Crystal	Space group	Functional	Mean hole mass [mₑ]
monoclinic YCuTe2	P2/m	r2SCAN+rVV10, without spin-orbit coupling, averaged at 300 K, over all directions	0.43